Simulation summary

Co3 Mn4 (R-3, rhombohedral)
functional: DFT-r2SCAN
net magnetization: 1.87 μB per atom

LiBa3N (C2/m)
functional: DFT-r2SCAN
net magnetization: 0.00 μB per atom

Be1 Cu2 Ge1 S4 (I-42m, tetragonal)
functional: r2SCANh
net magnetization: 0.00 μB per atom

Al1 Fe1 O3 (R-3, rhombohedral)
functional: DFT-r2SCAN
net magnetization: 0.00 μB per atom
expt.: Al1 Fe1 O3 (orthorhombic, Pna21): saturation moment per atom 0.08 μB (powder, approximate, spontaneous magnetization per Fe)

In2 Mg2 Se5 (P-3m1, trigonal)
functional: rev-vdW-DF2
net magnetization: 0.00 μB per atom

O9 Os2 Sr3 (R-3m, rhombohedral)
functional: DFT-r2SCAN
net magnetization: 0.00 μB per atom

hexagonal perovskite Ba3MgIr2O9
functional: DFT-r2SCAN
remark: the magnetic order is undecided
net magnetization: 0.27 μB per atom

Fe6 Ge6 Sc1 (P6/mmm, hexagonal)
functional: DFT-r2SCAN
net magnetization: 0.00 μB per atom

Au3 Pb1 Rb2 (Pmma, orthorhombic)
functional: DFT-r2SCAN
net magnetization: 0.00 μB per atom

SiS (Pnma)
functional: DFT-r2SCAN
net magnetization: 0.00 μB per atom

H2 O5 V2 (C2/m, monoclinic)
functional: r2SCAN+rVV10
net magnetization: 0.22 μB per atom

ordered Sn0.5Ge0.5O2 (P2_1/c, monoclinic)
functional: DFT-HSE06
net magnetization: 0.00 μB per atom